Calculated properties

Task: estimate the HSE06 ΔSCF on r2SCAN geometries result for a Zn atom (with a share of the trapped electrons; neighbours O at 1.96, 2.00 and 2.18 Å; nearest metal Zn at 2.55 Å; 4.4 Å from the defect) at an O vacancy holding one H (charge -1; as H on metal; the missing O was bonded to 1 In, 2 Ga and 1 Zn; nearest metals Ga at 1.8 Å, Ga at 2.1 Å, In at 2.3 Å, Zn at 2.4 Å and In at 3.7 Å) in amorphous InGaZnO$_{4}$ (a-InGaZnO$_{4}$) (remark: not checked against measurements; a learned potential made the glass; metals trap two of the electrons, and in HSE06 such forms are almost never as stable as charge +1; without the cell's charged background, about 0.2 eV higher per unit of positive charge).
Answer: ΔBE(Zn 2p) relative to the Zn mean in the defect-free film -0.06 eV